Computed values

Ba2EuCmO6 [Fm-3m] was studied in r2SCAN meta-GGA, where its V_zz(Ba) equals -0.94 ×10²¹ V/m², its EFG asymmetry parameter η at the Ba site equals 0.00, its modulus of the barium nuclear quadrupole coupling e²Qq/h equals 5.38 MHz, its frequency of the uppermost Ba NQR line equals 2.69 MHz, its V_zz(O) equals 4.18 ×10²¹ V/m² and its EFG asymmetry parameter η at the O site equals 0.00.
Within r2SCAN meta-GGA, Ni9GaAl2 [P4/mmm] is found to have an interband contribution to ε_2 at 3 eV of 9.5 and an interband contribution to ε_2 at 5 eV of 7.6.
monoclinic CmTa2O7 [#12] was studied in r2SCAN meta-GGA, where its spin-orbit-corrected formation energy per atom equals -3.065 eV per atom and its DOS(E_F) (with SOC) equals 0.18 per eV per atom.
Within r2SCAN meta-GGA, tetragonal InZn3Pt4Ca2 [#115] is found to have a formation energy from the elements of -0.76 eV per atom.
Within r2SCAN meta-GGA, hexagonal Ni3Nb2Ge [#194] is found to have a reflectance at 450 nm of 57 %, a reflectance at 550 nm of 54 %, a reflectance at 633 nm of 59 % and a reflectance at 650 nm of 59 %.
Within r2SCAN meta-GGA, tetragonal ZnAuY2 [#123] is found to have a V_zz(Y) of 2.52 ×10²¹ V/m², an EFG asymmetry parameter η at the Y site of 0.96, a V_zz(Zn) of -2.09 ×10²¹ V/m², an EFG asymmetry parameter η at the Zn site of 0.00, a modulus of the zinc nuclear quadrupole coupling e²Qq/h of 6.17 MHz and a frequency of the uppermost Zn NQR line of 1.85 MHz.
Within r2SCAN meta-GGA, monoclinic NpCe2K3N6 [#12] is found to have a mean Bader effective charge Q_B of K of 0.77 e, a mean Bader effective charge Q_B of Ce of 2.01 e, a mean Bader effective charge Q_B of Np of 2.37 e and a mean Bader effective charge Q_B of N of -1.45 e.
Within r²SCAN+rVV10, monoclinic C4H18B10N2 [#15] is found to have an elastic constant C46 of -1.4 GPa.
Ti3AlC4 [Pm-3m] was studied in r2SCAN meta-GGA, where its V_zz(Ti) equals -1.45 ×10²¹ V/m², its EFG asymmetry parameter η at the Ti site equals 0.00, its modulus of the titanium nuclear quadrupole coupling e²Qq/h equals 8.66 MHz, its frequency of the uppermost Ti NQR line equals 1.86 MHz and its V_zz(Al) equals 0.00 ×10²¹ V/m².
Ca2AgAl7 [P-4m2] was studied in r2SCAN meta-GGA, where its ⟨ε_2^inter⟩ (800–2500 nm) equals 32.
Within r2SCAN meta-GGA, monoclinic ordered AgGaSe1.5S0.5 [#5] is found to have a mean Bader effective charge Q_B of Ag of 0.37 e, a mean Bader effective charge Q_B of Ga of 1.15 e, a mean Bader effective charge Q_B of Se of -0.72 e and a mean Bader effective charge Q_B of S of -0.88 e.
Within r²SCAN shifted to the HSE06 gap, orthorhombic Ca7GeN6 [#60] is found to have a photon energy at which the direct absorption coefficient reaches 1 μm⁻¹ of 3.04 eV, a theoretical optical absorption onset relative to E_g of 0.26 eV, a photon energy at which the direct absorption coefficient reaches 10 μm⁻¹ of 3.76 eV, a direct contribution to the absorption coefficient at 589 nm of 0.00 per μm and an ideal solar cell efficiency η (thickness L = 0.5 μm, direct absorption) of 4.9 %.
tetragonal Al3CoMn2 [#123] was studied in r2SCAN meta-GGA, where its ⟨ε_2^inter⟩ (800–2500 nm) equals 41.
tetragonal In7AuCa2 [#115] was studied in r2SCAN meta-GGA, where its first-neighbor distance r(In–In) equals 2.76 Å, its distance between the nearest gold and indium atoms equals 2.85 Å and its distance between the nearest calcium and indium atoms equals 3.45 Å.
rhombohedral Np3PaTl4O12 [#148] was studied in r²SCAN+U, where its per-atom electron population of the occupied Tl(6s) states equals 1.8, its thallium 6s band centre (filled states only, valence band top at zero) equals -3.41 eV, its per-atom electron population of the occupied Tl(6p) states equals 0.5, its thallium 6p band centre (filled states only, valence band top at zero) equals -3.27 eV, its per-atom electron population of the occupied Pa(6d) states equals 1.7 and its protactinium 6d band centre (filled states only, valence band top at zero) equals -4.06 eV.
BaRh2F12 [P-1] was studied in r²SCAN+rVV10, where its mean combined spin moment of each Rh atom and the polarization it induces equals 2 Bohr magnetons.